A slab cut parallel to the (11-20) plane of intermetallic Ba6Pd2Zn (about 8 Å thick (on the ordered crystal's own axes), with Ca for the outermost Ba) was studied in DFT (r2SCAN), where its theoretical energy gap equals 0.00 eV. Within DFT-LDA, Mn_Ni in double perovskite Ca2NiWO6 (1 in 4) (remark: doubtful: the moment doesn't fit the electron count, so bands are partly filled on this k-mesh) is found to have a net magnetic moment of the simulation cell (spin only) of 10.6 μB and a largest on-site spin moment of 4.190 μB. Va_Mo^0 (site 1 of 2) in monoclinic NbWMo2C2 (niobium tungsten molybdenum carbide) (P2_1) (24-atom cell) was studied in DFT (r2SCAN), where its mean radial shift ⟨Δr⟩ of the defect's first neighbours (negative if inward) equals -0.033 angstrom and its maximum host-atom displacement equals 0.157 angstrom. Within DFT (r2SCAN), the (010) surface plane of monoclinic BaScAuSe3 (barium scandium gold selenide) (P2_1/m) (10.2 Å film) is found to have an electron affinity of 3.82 eV. Within hybrid DFT (HSE06), tetragonal intermetallic FeCo3Ga4 (P4/mmm) (remark: doubtful) is found to have a Hill shear modulus of 64.29 GPa, a Young's modulus E in the Hill approximation of 161.6 GPa, an elastic stiffness constant C11 of 172.8 GPa, an elastic stiffness constant C12 of 76.84 GPa, an elastic stiffness constant C13 of 83.80 GPa and an elastic stiffness constant C33 of 161.7 GPa. Within N12, the (11-20) surface plane of hexagonal intermetallic MnFe (P-6m2) (8.5 Å film) (remark: doubtful) is found to have an electronic density of states near the Fermi level (within about 0.2 eV) of 1.219 states/eV per atom, a spin polarization near the Fermi level of 1.97 % and a largest on-site spin moment of 2.801 μB. Within r2SCAN+SOC, the (10-10) surface of LuIrAl (P-62m) (17.9 Å film) (remark: doubtful: it includes the strain energy of another functional's geometry) is found to have a γ_surf of 1.77 J/m^2. A two-dimensional (2D) nanosheet of hexagonal ZrSeTe (P6_3mc) (1 layer) was studied in HSE06+D3(BJ) (remark: doubtful: it includes the strain energy of another functional's geometry), where its formation energy from the elements equals -1.10 eV atom⁻¹. Va_Pd^0 (site 2 of 5) in tetragonal intermetallic WPd12In3 (P4/mmm) (32-atom cell) was studied in DFT (r2SCAN), where its electronic density of states near the Fermi level (within about 0.4 eV) equals 0.447 states/eV per atom. Within SevenNet-0 (machine-learned potential), Se_F (site 1 of 3) in monoclinic sodium hexafluoroscandate (P2_1/c) (1 in 24) is found to have an energy of substitution of 5.34 eV. In_Sb in cubic MnRhSb (manganese rhodium antimonide) (F-43m) (1 in 8) was studied in PBEsol+DMFT, where its maximum long-time d-shell magnetic moment in the paramagnetic phase equals 3.947 μB and its largest equal-time local magnetic moment of any d shell equals 4.047 μB. Within hybrid DFT (HSE06), a slab cut parallel to the (001) plane of intermetallic TaPt2 (about 10 Å thick, with Ag for the outermost Pt) is found to have a work function φ of 4.94 eV. Within hybrid DFT (HSE06), NbNi5 (F-43m) is found to have an electronic density of states near the Fermi level (within about 0.4 eV) of 0.472 states/eV per atom. Within HSE12, the (010) surface plane of monoclinic intermetallic Sr2AuIn3 (Cm) (9.7 Å film) (remark: doubtful: it includes the strain energy of another functional's geometry) is found to have a γ_surf of 0.75 J/m^2. Co substituting for Sc in rock-salt ScSe (Fm-3m) (1 in 16) was studied in r2SCAN+rVV10 (remark: doubtful), where its energy of substitution equals 1.90 eV. Within DFT-LDA, Cu4Sn2Te5S (P1) (remark: doubtful: it includes the strain energy of another functional's geometry) is found to have an energy of mixing ΔE_mix (reference states: Cu2SnS3 and Cu2SnTe3, both in space group Cc) of 9.181 meV/atom. Within MACE-MPA-0 (machine-learned potential), trigonal MgBeZn2Te4 (magnesium beryllium zinc telluride) (P3m1) is found to have a cell volume per atom of 29.3 Å³ per atom. Within DFT-LDA, orthorhombic InGaS3 (indium gallium sulfide) (Cmc2_1) is found to have a cell volume per atom of 21.4 Å³ per atom. Va_Fe^0 in tetragonal YFePdSi2 (yttrium iron palladium silicide) (I-4m2) (25-atom cell) was studied in DFT (PBEsol), where its electronic density of states near the Fermi level (within about 0.4 eV) equals 0.587 states/eV per atom. Al_Sn (site 1 of 2) in tetragonal intermetallic CaRu4Sn6 (I-42m) (1 in 18) was studied in DFT (PBEsol), where its electronic density of states near the Fermi level (within about 0.4 eV) equals 0.764 states/eV per atom. Within rVV10, a two-dimensional (2D) nanosheet of orthorhombic BiSbSe3 (Pmn2_1) (1 layer) (remark: doubtful) is found to have a hole effective mass (harmonic mean over directions) of 0.603 m0. Within PBEsol+DMFT, Si substituting for In in CsCl-type RhIn (Pm-3m) (12.5% Si) is found to have a maximum long-time d-shell magnetic moment in the paramagnetic phase of 0.107 μB and a largest equal-time local magnetic moment of any d shell of 1.147 μB. Within hybrid DFT (HSE06), the (100) surface plane of monoclinic In2GaAl2As5 (indium gallium aluminum arsenide) (C2) (18.5 Å film) is found to have an electron affinity of 3.33 eV. Cr3Si-type V3Pt was studied in r2SCAN+SOC, where its electronic density of states near the Fermi level (within about 0.4 eV) equals 1.137 states/eV per atom.